{"formula": "α-cristobalite SiO2(101) with 4.9 single silanols per nm²", "case": "band of the O-H stretch of hydrogen-bonded OH bonded to Si (one mode per cell) at the reacting site after the step O-MoOCl3* + H2O → O-MoOCl2(OH)* + HCl (earlier: MoOCl4 binds at O-H and loses Cl as HCl), 1.6 nm² cell", "xc": "DFT (PBEsol)", "remark": "not checked against measurements; the product may have lower forms; rough, from few k-points", "infrared intensity (per cell, summed over both in-plane directions) [km/mol]": 1200}